r2SCAN meta-GGA run on La2Mg4CuAu (Amm2) finished: density of states at the Fermi energy including spin-orbit interaction = 0.56 per eV per atom
r2SCAN meta-GGA run on CaAu2AlSi (I-4m2) finished: density of states at the Fermi energy including spin-orbit interaction = 0.36 per eV per atom
r2SCAN meta-GGA run on Sr8Au2Sn (C2/m) finished: density of states at the Fermi energy including spin-orbit interaction = 0.49 per eV per atom
r²SCAN+rVV10 run on CsTl5Bi2 (Immm) finished: density of states at the Fermi energy including spin-orbit interaction = 0.45 per eV per atom